Compound  Space group  Case  Theory  Remark  Result
Ti3TaSn2  P-3m1  -  hybrid DFT (HSE06)  -  density of states within about 0.2 eV of the Fermi level 0.487 states/eV per atom; shear modulus (Hill average) 59.90 GPa; Young's modulus (Hill average) 157.5 GPa; elastic constant C11 225.5 GPa; elastic constant C12 109.7 GPa; elastic constant C13 90.62 GPa
monoclinic SrPb2O2I2  C2/m  -  vdW-DF-cx  -  lowest optical phonon at the zone centre (negative if imaginary) 41.52 cm⁻¹
orthorhombic YSc4AlN6  Pmmm  -  DFT-PBEsol  -  formation energy -1.80 eV/atom
orthorhombic ordered GaP0.25As0.5Sb0.25  Pmm2  -  DFT (r2SCAN)  -  volume 23.5 Å³/atom
tetragonal Ti4Ru4C3N  I4mm  -  rSCAN  doubtful: it includes the strain energy of another functional's geometry  formation energy -0.76 eV/atom
orthorhombic ordered In0.8Ga0.2P0.6As0.4  Imm2  -  PET-OMat-S (machine-learned potential)  -  lowest optical phonon at the zone centre (negative if imaginary) 46.26 cm⁻¹; mean lattice thermal conductivity at 300 K 17.13 W/(m K); mean lattice thermal conductivity at 300 K with a single isotope of each element 17.20 W/(m K)
tetragonal KGaGeS4  I-4  on the lattice of KGaSnS4  r²SCAN+D3(BJ)  without LO-TO splitting  highest zone-center phonon frequency 377 cm-1
rhombohedral Ga4Al3Sb7  R3m  -  PET-OMAD-S (machine-learned potential)  -  volume 28.8 Å³/atom
zincblende mercuric selenide  F-43m  -1.5% uniaxial strain along [111]  DFT (LDA)  -  energy relative to the unstrained cell 1.169 meV/atom; uniaxial stress, positive in tension -0.893 GPa
HfNb2WP4  Pmm2  -  PET-OMat-S (machine-learned potential)  without LO-TO splitting  highest zone-center phonon frequency 397 cm-1
hexagonal Sb2Te  P-3m1  +1.6% uniaxial strain along [1-100], other dimensions held  rVV10  -  lowest optical phonon at the zone centre (negative if imaginary) 23.18 cm⁻¹
trigonal B7AlN4P4  P3m1  -  PET-OMat-S (machine-learned potential)  -  formation energy -0.41 eV/atom
rhombohedral Mg2Pt3As  R-3m  -  DFT-PBEsol  -  volume 16.6 Å³/atom
cubic ordered Mg0.75Cd0.25Te  P-43m  -1.5% uniaxial strain along [111], other dimensions held  DFT-PBEsol  -  energy relative to the unstrained cell 1.510 meV/atom; uniaxial stress, positive in tension -0.913 GPa
AlNiPt2  P4/mmm  -  DFT (r2SCAN)  -  density of states within about 0.4 eV of the Fermi level 0.514 states/eV per atom; spin polarisation near the Fermi level -44.86 %; highest zone-centre vibration of the computed cell 293.7 cm⁻¹; largest spin moment on one atom 0.670 μB
KInO2  P63/mmc  -  WC  -  calculated band gap 2.23 eV
rhombohedral CoPdGe4  R-3m  -1% biaxial strain in the (0001) plane  DFT (r2SCAN)  -  strain normal to the (0001) plane 2.074 %
tetragonal NaBaAgSnSe4  I-4  -  hybrid DFT (HSE06)  -  formation energy -1.07 eV/atom
cubic V7Cu  Im-3m  -  DFT-PBEsol  -  lowest optical phonon at the zone centre (negative if imaginary) 130.6 cm⁻¹; electron-phonon coupling constant λ 0.768; electrons' mean free path at 300 K 2.260 nm
monoclinic ordered Zr0.5Ti0.5O2Br2  C2  -  MACE-MPA-0+D3(BJ) (machine-learned potential)  -  lowest optical phonon at the zone centre (negative if imaginary) 64.96 cm⁻¹
rhombohedral Hf2GaN  R3m  -  DFT-PBEsol  -  bulk modulus 167 GPa
tetragonal Ta4Nb3W  P4/mmm  -  DFT-PBEsol  -  elastic constant C33 299.0 GPa; elastic constant C44 56.05 GPa; Poisson's ratio (Hill average) 0.373; longitudinal speed of sound in a polycrystal 4.492 km/s; transverse speed of sound in a polycrystal 2.023 km/s; elastic Debye temperature 262.6 K
orthorhombic HfNiPtPd  Pmmm  -  SevenNet-l3i5 (machine-learned potential)  -  lowest optical phonon at the zone centre (negative if imaginary) 94.13 cm⁻¹
orthorhombic VGa  Cmmm  -  DFT (LDA)  -  lowest optical phonon at the zone centre (negative if imaginary) 182.5 cm⁻¹
tetragonal ordered Mg0.5Zn0.5Te  P-4m2  -  HISS  -  calculated smallest direct gap 2.989 eV
Na2SrGeBr6  R3  on the lattice of Na2SrSnBr6  hybrid DFT (HSE06)  without LO-TO splitting  highest zone-center phonon frequency 160 cm-1
tetragonal strontium chromate (SrCrO4)  I41/amd  on the lattice of CaCrO4  hybrid DFT (HSE06)  -  calculated smallest direct gap 3.708 eV
Ta2WIr  Fm-3m  -  SevenNet-l3i5 (machine-learned potential)  -  volume 16.6 Å³/atom
orthorhombic Ga3B2As4Sb  Imm2  -  PET-OMat-S (machine-learned potential)  -  formation energy 0.02 eV/atom
NbVO5  Pmn21  +2.4% biaxial strain in the (001) plane  DFT (LDA)  -  calculated smallest direct gap 2.015 eV
rhombohedral Hf2TiSe6  R-3  +1.5% biaxial strain in the (0001) plane  rVV10  -  lowest optical phonon at the zone centre (negative if imaginary) 44.32 cm⁻¹
orthorhombic ordered In0.75Al0.25Sb0.25P0.75  Pmm2  -  DFT (r2SCAN)  -  density 4.592 g/cm³; mean distance to the nearest neighbour 2.501 Å; lattice constant a 4.229 Å; lattice constant b 8.383 Å; lattice constant c 5.978 Å; mean distance from the Sb site to its 4 nearest neighbours 2.705 Å